PBEsol predicts that Ni2AgAl [Fm-3m] (on the lattice of Ni2GaAl) has a net spin moment of 0.00 Bohr magnetons per atom.